Computed values

| Compound | Symmetry | System | Functional | Calculated VBM–CBM gap [eV] |
|---|---|---|---|---|
| BaLaNS | Pca21 | - | CAM-B3LYP | 5.13 |
| C4H4TlI3N2 | P-1 | +1.5% uniaxial strain along [010] | r2SCAN+D3(BJ)+SOC | 2.06 |